Computed values

With r²SCAN, we obtain for Li2TiTeO6 (Pnn2) an E_f of -2.19 eV atom⁻¹.
Calculations on iron nickel germanide (Fe3Ni12Ge) (P4/mmm) with r²SCAN yield an E_f of -0.15 eV atom⁻¹.
Calculations on B1 strontium telluride with r2SCAN+rVV10 yield an E_f of -2.04 eV atom⁻¹.
Calculations on iron gallium silicide (Fe2GaSi) (Fm-3m) with r²SCAN yield an E_f of -0.03 eV atom⁻¹.
Calculations on CS2O3F2 (P3121) with r2SCAN+D4 yield an E_f of -0.95 eV atom⁻¹.
With r2SCAN+rVV10, we obtain for ZnVP2S6 (C2) an E_f of -0.65 eV atom⁻¹.
With r²SCAN, we obtain for Ba8As5H (I-4) an E_f of -1.26 eV atom⁻¹.
With r²SCAN, we obtain for BeCdSn2As4 (I-4) an E_f of -0.20 eV atom⁻¹.